Calculated properties

compound	space group	case	functional	remark	result
the reaction cyclo[CH2CHCHCHCHCH]* → CH2CHCHCHCHCH* on Cu(111)	-	-	harmonic transition-state theory on rev-vdW-DF2	this method missed its lab check on barriers	log10 k_fwd (s⁻¹) at 200 °C -4.8; log10 k_fwd (s⁻¹) at 300 °C -1.7; log10 k_fwd (s⁻¹) at 400 °C 0.5; log10 of the reverse rate constant in s⁻¹ at 300 °C 4.3
electron-impact fragmentation of BCl(NH₃) gas into the anion BCl⁻ and the cation NH₃⁺	-	-	r²SCAN-D4//ωB97X-D3(BJ)	not checked against measurements	thermochemical threshold Eth(0 K) 10.09 eV
α-quartz SiO2	P3221	Sn on Si's site next to a vacancy of O, charge -1, spin 1/2, about C1 symmetry, nucleus: O with 1 Si at 1.58 Å and 1 Sn at 2.02 Å, 2.02 Å from the atom with the most spin	HSE06	-	PAW-sphere p spin population of the atom 0.017 electrons
hexagonal NbSi₂	P6₂22	vacancies created by randomly removing Nb atoms, concentration 37% on the niobium sublattice, 12.2 per 100 sites overall, frozen ions, orientationally averaged	PBEsol + Kubo-Greenwood	not checked against measurements	residual electrical resistivity 199 micro-ohm cm; residual resistivity per unit defect concentration 16 μΩ cm per % of sites